Computed values

compound  case  functional  remark  shortest bond from adsorbate N to surface Hf [Å]  largest adsorption-induced change in N-H bond length [Å]
NH2 adsorbed on amorphous HfO2 with 6.7 OH per nm²  coverage 0.84 per nm², intact  r²SCAN+rVV10  one small patch, and a learned potential made the glass; at best metastable, as a reacted form is lower in r2SCAN+rVV10  2.35  -0.006